Simulation summary

beta-bismuth monoiodide, substitutional tin on the bismuth site (Sn(Bi)) (5-fold site), on 1 of 12 sublattice sites | PBE+D3(BJ) | a-axis length: 14.52 Å | b-axis lattice constant: 4.361 Å | lattice parameter c: 10.54 Å | doped-site bond distance d_avg, averaged over the 5 nearest neighbours: 3.131 Å | change in cell volume per atom: -1.078 %
C15 CaAl2 (Fd-3m), substitutional indium on the aluminum site (In(Al)), on 1 of 16 sublattice sites | PBEsol | a-axis length: 7.975 Å | doped-site bond distance d_avg, averaged over the 6 nearest neighbours: 2.886 Å | change in cell volume per atom: 1.434 %